orthorhombic IrNiMoV (Pmmm) by r²SCAN => elastic stiffness constant C44 161 GPa, elastic stiffness constant C55 176 GPa, elastic stiffness constant C66 207 GPa
Ca2Pt2Al (C2/c) by r²SCAN => elastic stiffness constant C46 2.4 GPa
monoclinic Au2RuLa8 (C2/m) by r²SCAN => elastic stiffness constant C44 16.5 GPa, elastic stiffness constant C55 13.1 GPa, elastic stiffness constant C66 22.7 GPa, elastic stiffness constant C15 -8.0 GPa, elastic stiffness constant C25 -3.2 GPa, elastic stiffness constant C35 -2.6 GPa
trigonal InScZnF6 (P312) by r²SCAN => elastic stiffness constant C11 74.7 GPa, elastic stiffness constant C12 45.1 GPa, elastic stiffness constant C13 24.7 GPa, elastic stiffness constant C33 32.7 GPa, elastic stiffness constant C44 9.5 GPa, elastic stiffness constant C15 3.6 GPa
orthorhombic Al5As3Se3 (Pmm2) by r²SCAN => elastic stiffness constant C44 33.6 GPa, elastic stiffness constant C55 42.6 GPa, elastic stiffness constant C66 15.1 GPa
orthorhombic perovskite ScYO3 by r²SCAN => elastic stiffness constant C44 83.7 GPa, elastic stiffness constant C55 87.2 GPa, elastic stiffness constant C66 107 GPa
Ca2Rh3Ir3B4 (P2/m) by r²SCAN => elastic stiffness constant C46 -2.5 GPa
Y12Co6Bi (Im-3) by r²SCAN => elastic stiffness constant C11 96.1 GPa, elastic stiffness constant C12 34.7 GPa, elastic stiffness constant C44 31.9 GPa